Simulation summary

tetragonal Pb₂SnZnSe₄ [P4/mmm] was studied in PET-MAD-S 1.6 (machine-learned potential), where its lowest ω_opt(Γ) (< 0 if imaginary) equals -124.5 1/cm.
Within r²SCAN, monoclinic CuNbO₃ [P2₁/c] is found to have a smallest first-neighbour distance of oxygen of 1.887 Å and a distance from oxygen to the furthest atom in its first coordination sphere of 2.184 Å.